Calculated properties

Task: estimate the BEEF-vdW result for Cu substituting for Ni in Ru3Ni in P-6m2 (1 in 9) (remark: doubtful: it includes the strain energy of another functional's geometry).
Answer: substitution energy 0.21 eV

Q: What does DFT (r2SCAN) give for the (100) surface of Bi3SbS6 in Cmc21 (10.9 Å film) (remark: doubtful: the cells may differ in a second way, such as a distortion that only some of them made, so their differences needn't come from the stated change)?
A: The ionization energy is 5.37 eV.

Task: estimate the hybrid DFT (HSE06) result for neutral antisite Sn on the Pd sublattice (Sn_Pd) in Pd1 Sn3 Sr1 in #107 (25-atom cell).
Answer: density of states within about 0.4 eV of the Fermi level 0.287 states/eV per atom

Task: estimate the DFT-PBEsol result for Zr substituting for Ta (Zr_Ta) in Ru3 Ta4 W1 in #139 (1 in 16).
Answer: substitution energy -0.46 eV